DFT (r2SCAN) run on NbIr in P21/m finished: modulus of the iridium nuclear quadrupole coupling e²Qq/h = 152 MHz, Ir NQR frequency ν_NQR (highest line) = 85.3 MHz